Computed values

| formula | space group | method | states at the Fermi level [per eV per atom] |
|---|---|---|---|
| monoclinic Ag5Si2Te7 | C2 | r2SCAN+rVV10 | 0.45 |
| tetragonal BaLa8Co4 | I4/m | DFT-r2SCAN | 0.75 |